When N_O+F near the a-SiO₂/a-InGaZnO₄ interface (model 2) (at a depth of 3.5 Å in amorphous InGaZnO₄ from interface 1) is calculated with r2SCAN meta-GGA (remark: one site in one model; a metastable level in HSE06; the glass itself may hold the carrier; includes a wider rearrangement of the stack; an unsure charge correction; the same calculation in HSE06 missed its lab check), the trap energy ET − EV for the +6/+5 transition, with respect to the a-InGaZnO₄ valence band is 0.92 eV.